tetragonal HfNbGa in P4/nmm by r2SCAN => Hf-5d N(E_F) per eV per Hf atom 0.92, Nb-4d N(E_F) per eV per Nb atom 0.91, Ga-4s N(E_F) per eV per Ga atom 0.014, Ga-4p N(E_F) per eV per Ga atom 0.22
orthorhombic NbSe3 in Cmcm by r2SCAN+rVV10 => Nb-4d N(E_F) per eV per Nb atom 0.52, Se-4p N(E_F) per eV per Se atom 0.17
tetragonal Tm2Pd2In in P4/mbm by r2SCAN => Tm-5d N(E_F) per eV per Tm atom 0.55, Pd-4d N(E_F) per eV per Pd atom 0.11, In-5s N(E_F) per eV per In atom 0.034, In-5p N(E_F) per eV per In atom 0.56
monoclinic Ag5Au4Al2 in P2/m by r2SCAN => Ag-4d N(E_F) per eV per Ag atom 0.035, Au-5d N(E_F) per eV per Au atom 0.078, Al-3p N(E_F) per eV per Al atom 0.30
monoclinic RhGaSn3 in C2/m by r2SCAN => Rh-4d N(E_F) per eV per Rh atom 0.27, Ga-4s N(E_F) per eV per Ga atom 0.085, Ga-4p N(E_F) per eV per Ga atom 0.22, Sn-5s N(E_F) per eV per Sn atom 0.057, Sn-5p N(E_F) per eV per Sn atom 0.30
hexagonal ordered NiIn0.5Ga0.5 in P63/mmc by r2SCAN => Ni-3d N(E_F) per eV per Ni atom 0.50, In-5s N(E_F) per eV per In atom 0.034, In-5p N(E_F) per eV per In atom 0.26, Ga-4s N(E_F) per eV per Ga atom 0.067, Ga-4p N(E_F) per eV per Ga atom 0.24
monoclinic La2Co2Zn2C in C2/m by r2SCAN => La-5d N(E_F) per eV per La atom 0.60, La-4f N(E_F) per eV per La atom 0.060, Co-3d N(E_F) per eV per Co atom 0.59, Zn-3d N(E_F) per eV per Zn atom 0.013, C-2p N(E_F) per eV per C atom 0.24
monoclinic CrPd6Au3 in P21/m by r2SCAN => Cr-3d N(E_F) per eV per Cr atom 1.96, Pd-4d N(E_F) per eV per Pd atom 0.88, Au-5d N(E_F) per eV per Au atom 0.21
hexagonal Zr2CoGa3 in P63/mmc by r2SCAN => Zr-4d N(E_F) per eV per Zr atom 0.63, Co-3d N(E_F) per eV per Co atom 0.56, Ga-4s N(E_F) per eV per Ga atom 0.017, Ga-4p N(E_F) per eV per Ga atom 0.11
tetragonal Nb2VB2 in P4/mbm by r2SCAN => Nb-4d N(E_F) per eV per Nb atom 0.29, V-3d N(E_F) per eV per V atom 0.74, B-2p N(E_F) per eV per B atom 0.076
tetragonal Fe4Ni15Cu in P4/mmm by r2SCAN => Fe-3d N(E_F) per eV per Fe atom 0.28, Ni-3d N(E_F) per eV per Ni atom 0.59, Cu-3d N(E_F) per eV per Cu atom 0.32
tetragonal LaRhPdSn2 in P4/nmm by r2SCAN => La-5d N(E_F) per eV per La atom 0.75, La-4f N(E_F) per eV per La atom 0.074, Rh-4d N(E_F) per eV per Rh atom 0.55, Pd-4d N(E_F) per eV per Pd atom 0.18, Sn-5s N(E_F) per eV per Sn atom 0.040, Sn-5p N(E_F) per eV per Sn atom 0.33
Ta2RuSi2 in P4/mbm by r2SCAN => Ta-5d N(E_F) per eV per Ta atom 0.29, Ru-4d N(E_F) per eV per Ru atom 0.089, Si-3p N(E_F) per eV per Si atom 0.016
orthorhombic TbPd2Ge in Pnma by r2SCAN => Tb-5d N(E_F) per eV per Tb atom 0.43, Pd-4d N(E_F) per eV per Pd atom 0.16, Ge-4s N(E_F) per eV per Ge atom 0.017, Ge-4p N(E_F) per eV per Ge atom 0.35
monoclinic Sr2Ca2Mn3FeO12 in Pm by r2SCAN+U => Sr-4d N(E_F) per eV per Sr atom 0.002, Ca-3d N(E_F) per eV per Ca atom 0.002, Mn-3d N(E_F) per eV per Mn atom 0.027, Fe-3d N(E_F) per eV per Fe atom 0.15, O-2p N(E_F) per eV per O atom 0.073
orthorhombic Zn2Ga in Cmcm by r2SCAN => Zn-3d N(E_F) per eV per Zn atom 0.008, Ga-4s N(E_F) per eV per Ga atom 0.10, Ga-4p N(E_F) per eV per Ga atom 0.28
Y6GeSi2S3 in C2/m by r2SCAN => Y-4d N(E_F) per eV per Y atom 0.21, Ge-4s N(E_F) per eV per Ge atom 0.001, Ge-4p N(E_F) per eV per Ge atom 0.30, Si-3p N(E_F) per eV per Si atom 0.28, S-3p N(E_F) per eV per S atom 0.044
trigonal NiAmAtO6 in P312 by r2SCAN+U => Ni-3d N(E_F) per eV per Ni atom 0.004, Am-6d N(E_F) per eV per Am atom 0.003, Am-5f N(E_F) per eV per Am atom 0.12, At-6p N(E_F) per eV per At atom 0.005, O-2p N(E_F) per eV per O atom 0.021
hexagonal TiNbIn in P63/mmc by r2SCAN => Ti-3d N(E_F) per eV per Ti atom 0.59, Nb-4d N(E_F) per eV per Nb atom 0.68, In-5s N(E_F) per eV per In atom 0.010, In-5p N(E_F) per eV per In atom 0.079
orthorhombic Ba3Mg4Pd4 in Immm by r2SCAN => Ba-5d N(E_F) per eV per Ba atom 0.61, Pd-4d N(E_F) per eV per Pd atom 0.097
La8Bi3Sb3 in C2 by r2SCAN+rVV10 => La-5d N(E_F) per eV per La atom 1.49, La-4f N(E_F) per eV per La atom 0.11, Bi-6s N(E_F) per eV per Bi atom 0.008, Bi-6p N(E_F) per eV per Bi atom 0.13, Sb-5s N(E_F) per eV per Sb atom 0.009, Sb-5p N(E_F) per eV per Sb atom 0.12
orthorhombic PrPtAl in Pnma by r2SCAN => Pr-5d N(E_F) per eV per Pr atom 0.85, Pt-5d N(E_F) per eV per Pt atom 0.17, Al-3p N(E_F) per eV per Al atom 0.49
trigonal MnPd3Cu2 in P-3m1 by r2SCAN => Mn-3d N(E_F) per eV per Mn atom 0.13, Pd-4d N(E_F) per eV per Pd atom 0.13, Cu-3d N(E_F) per eV per Cu atom 0.14
tetragonal LaNi2GeP in I4mm by r2SCAN => La-5d N(E_F) per eV per La atom 0.49, La-4f N(E_F) per eV per La atom 0.083, Ni-3d N(E_F) per eV per Ni atom 0.55, Ge-4s N(E_F) per eV per Ge atom 0.038, Ge-4p N(E_F) per eV per Ge atom 0.37, P-3p N(E_F) per eV per P atom 0.16
rhombohedral IrPd3Ga4 in R3 by r2SCAN => Ir-5d N(E_F) per eV per Ir atom 0.62, Pd-4d N(E_F) per eV per Pd atom 0.23, Ga-4s N(E_F) per eV per Ga atom 0.084, Ga-4p N(E_F) per eV per Ga atom 0.31
tetragonal ordered Mg0.25Zn0.75Zr in P4/mmm by r2SCAN => Zr-4d N(E_F) per eV per Zr atom 0.34, Zn-3d N(E_F) per eV per Zn atom 0.005
tetragonal Y2Pt4Al3Si in P-4m2 by r2SCAN => Y-4d N(E_F) per eV per Y atom 0.57, Pt-5d N(E_F) per eV per Pt atom 0.16, Al-3p N(E_F) per eV per Al atom 0.31, Si-3p N(E_F) per eV per Si atom 0.16
orthorhombic Ba2Ni3Ga5 in Ibam by r2SCAN => Ba-5d N(E_F) per eV per Ba atom 0.48, Ni-3d N(E_F) per eV per Ni atom 0.60, Ga-4s N(E_F) per eV per Ga atom 0.049, Ga-4p N(E_F) per eV per Ga atom 0.43
monoclinic PbNb5Se8 in C2/m by r2SCAN => Pb-6s N(E_F) per eV per Pb atom 0.013, Pb-6p N(E_F) per eV per Pb atom 0.29, Nb-4d N(E_F) per eV per Nb atom 0.68, Se-4p N(E_F) per eV per Se atom 0.092
tetragonal SrCu6Si2 in P4/mmm by r2SCAN => Sr-4d N(E_F) per eV per Sr atom 0.31, Cu-3d N(E_F) per eV per Cu atom 0.10, Si-3p N(E_F) per eV per Si atom 0.37
monoclinic Sr2Au2Bi3 in C2/m by r2SCAN+rVV10 => Sr-4d N(E_F) per eV per Sr atom 0.23, Au-5d N(E_F) per eV per Au atom 0.056, Bi-6s N(E_F) per eV per Bi atom 0.022, Bi-6p N(E_F) per eV per Bi atom 0.33
orthorhombic MgAg2 in Cmcm by r2SCAN => Ag-4d N(E_F) per eV per Ag atom 0.031